Simulation summary

r2SCAN+rVV10 predicts that monoclinic TaMo3Se6Te2 [Cm] has an average DOS within approximately ±0.4 eV of the Fermi level of 0.364 states/eV per atom.

r2SCAN predicts that a neutral Ba vacancy in Ba2TiRuO6 [I4/mmm] (30-atom cell) has an average DOS within approximately ±0.4 eV of the Fermi level of 0.132 states/eV per atom, a spin polarization near the Fermi level of -80.00 %, a net spin magnetic moment per cell of 8 μB and a largest local magnetic moment (spin contribution) of 1.526 μB.

rMS-RPBEl predicts that tetragonal Y2Pt2Pd4B [I4/mmm] has an average DOS within approximately ±0.4 eV of the Fermi level of 0.358 states/eV per atom.

HSE06 predicts that TaW2 [P63/mmc] has an average DOS within approximately ±0.4 eV of the Fermi level of 0.547 states/eV per atom.

HSE06 predicts that Zr6PdTe2 [P31m] has an average DOS within approximately ±0.4 eV of the Fermi level of 0.498 states/eV per atom.

WC gives a neutral Si vacancy (site 2 of 2) in Ta2MoSi2C5 [P3m1] (40-atom cell) an average DOS within approximately ±0.4 eV of the Fermi level of 0.423 states/eV per atom.

HSE06 predicts that neutral interstitial nitrogen in tetragonal RhPt4Al5 [P4/m] (30 atoms per supercell) has an average DOS within approximately ±0.4 eV of the Fermi level of 0.221 states/eV per atom.

HSE06 gives rhombohedral Hf3Ti4N7 [R-3m] an average DOS within approximately ±0.4 eV of the Fermi level of 0.297 states/eV per atom.

r2SCAN predicts that Ge substituting for Ga (5-fold site) in La2Pt4Ga3Si [C222] (1 in 9) has an average DOS within approximately ±0.4 eV of the Fermi level of 0.492 states/eV per atom.

HSE06 predicts that orthorhombic LaYRu2Zn [Imm2] has an average DOS within approximately ±0.4 eV of the Fermi level of 0.464 states/eV per atom.

rSCAN gives hexagonal YIr3Al2 [P6/mmm] an average DOS within approximately ±0.4 eV of the Fermi level of 0.576 states/eV per atom.

HISS+SOC gives titanium-site zirconium (site 1 of 3) in monoclinic HfTi5N5 [C2/m] (Zr doping level: 20%) an average DOS within approximately ±0.4 eV of the Fermi level of 0.308 states/eV per atom.

HISS gives Pb substituting for Fe in L12 FePd3 [Pm-3m] (1 in 8) an average DOS within approximately ±0.4 eV of the Fermi level of 0.360 states/eV per atom, a spin polarization near the Fermi level of -35.40 % and a largest local magnetic moment (spin contribution) of 3.943 μB.

PBEsol predicts that trigonal Co5Pt3Ni6 [P3m1] has an average DOS within approximately ±0.4 eV of the Fermi level of 1.238 states/eV per atom, a spin polarization near the Fermi level of -64.12 % and a largest local magnetic moment (spin contribution) of 1.841 μB.

HSE06 gives a neutral Ga vacancy in Ca2GaBi4 [I4/mmm] (28-atom cell) (remark: doubtful) an average DOS within approximately ±0.4 eV of the Fermi level of 0.390 states/eV per atom.

HSE06 predicts that monoclinic Y4CoPd [C2/c] has an average DOS within approximately ±0.4 eV of the Fermi level of 0.830 states/eV per atom.

r2SCAN gives hexagonal HfTa3C2 [P63/mmc] an average DOS within approximately ±0.4 eV of the Fermi level of 0.553 states/eV per atom.

r2SCAN gives cubic V2CrMn [Fm-3m] an average DOS within approximately ±0.4 eV of the Fermi level of 0.632 states/eV per atom.

HSE06 gives Ge substituting for Al (12-fold site) in Al3C [R-3m] (1 in 21) an average DOS within approximately ±0.4 eV of the Fermi level of 0.193 states/eV per atom.

r2SCAN-L gives orthorhombic NbWTi2O8 [Cmm2] an average DOS within approximately ±0.4 eV of the Fermi level of 0.434 states/eV per atom.

r2SCAN+D3(BJ)-ATM gives magnesium-site indium in hexagonal Mg2Ga [P63/mmc] (on 1 of 36 sublattice sites) an average DOS within approximately ±0.4 eV of the Fermi level of 0.345 states/eV per atom.

SOGGA predicts that a neutral Zn vacancy in MnNi2Zn [Fm-3m] (32-atom cell) has an average DOS within approximately ±0.4 eV of the Fermi level of 0.585 states/eV per atom, a spin polarization near the Fermi level of -17.39 %, a net spin magnetic moment per cell of 35.59 μB and a largest local magnetic moment (spin contribution) of 3.423 μB.

BLYP predicts that copper-site iron in monoclinic Pt4Cu [C2/m] (on 1 of 6 sublattice sites) (remark: doubtful: the average over energy may be far from the value at the Fermi level itself, and can even change the other way) has an average DOS within approximately ±0.4 eV of the Fermi level of 1.107 states/eV per atom.

rev-vdW-DF2 predicts that TaW3S4Se4 [Imm2] has an average DOS within approximately ±0.4 eV of the Fermi level of 0.285 states/eV per atom.

r2SCAN+rVV10 gives tetragonal LaPd4Se2 [P42/mnm] an average DOS within approximately ±0.4 eV of the Fermi level of 0.459 states/eV per atom.

HSE06 gives a neutral Ti interstitial in Ti2S3 [P-31c] (40-atom cell) an average DOS within approximately ±0.4 eV of the Fermi level of 0.481 states/eV per atom.

GAM gives orthorhombic La2Zn3Ga4Sn [C222] an average DOS within approximately ±0.4 eV of the Fermi level of 0.425 states/eV per atom.

r2SCAN gives hafnium-site rhodium in rock salt hafnium nitride (on 1 of 16 sublattice sites) an average DOS within approximately ±0.4 eV of the Fermi level of 0.298 states/eV per atom, a spin polarization near the Fermi level of -1.21 %, a net spin magnetic moment per cell of 2.197 μB and a largest local magnetic moment (spin contribution) of 1.451 μB.

HSE06 predicts that P substituting for N in LaNiSiN [P4/nmm] (1 in 8) has an average DOS within approximately ±0.4 eV of the Fermi level of 0.351 states/eV per atom.

LDA+SOC predicts that tetragonal Ti3Pd5 [P4/mmm] has an average DOS within approximately ±0.4 eV of the Fermi level of 0.803 states/eV per atom.

optB88-vdW predicts that molybdenum-site rhenium in rhombohedral Nb3Mo3AgAl [R3] (Re doping level: 16.7%) has an average DOS within approximately ±0.4 eV of the Fermi level of 0.979 states/eV per atom.

vdW-DF predicts that a neutral silver vacancy (site 8 of 8) in tetragonal AuAg12In2Sn [P4mm] (32 atoms per supercell) has an average DOS within approximately ±0.4 eV of the Fermi level of 0.309 states/eV per atom.